| Crystal | Space group | Theory | Result |
|---|---|---|---|
| Pd8Ge | I4/mmm | r²SCAN | minimum Pd–Pd interatomic distance 2.70 Å; shortest Pd–Ge distance 2.72 Å |
| Rb3NaSi4 | P21/c | r²SCAN | minimum Si–Si interatomic distance 2.39 Å; shortest Na–Si distance 3.05 Å; shortest Rb–Si distance 3.42 Å |
| Ca6In5Ge | Cmmm | r²SCAN | shortest Ca–Ge distance 3.16 Å; shortest Ca–In distance 3.20 Å |
| AuInSb | P3m1 | r²SCAN+rVV10 | shortest Au–Sb distance 2.78 Å; shortest Au–In distance 2.80 Å |
| Y4Cu3Bi8 | P-4m2 | r²SCAN+rVV10 | shortest Cu–Bi distance 2.64 Å; shortest Y–Cu distance 3.12 Å; minimum Bi–Bi interatomic distance 3.17 Å |
| Mg3Zn9Ga2 | Immm | r²SCAN | minimum Zn–Zn interatomic distance 2.48 Å; shortest Zn–Ga distance 2.57 Å; shortest Mg–Zn distance 2.82 Å |
| LaNi4Zn | F-43m | r²SCAN | minimum Ni–Ni interatomic distance 2.43 Å; shortest Ni–Zn distance 2.90 Å; shortest La–Ni distance 2.91 Å |
| Rb2LiEuI6 | Fm-3m | r²SCAN+rVV10 | shortest Li–I distance 2.88 Å; shortest Eu–I distance 3.06 Å; shortest Rb–I distance 4.21 Å |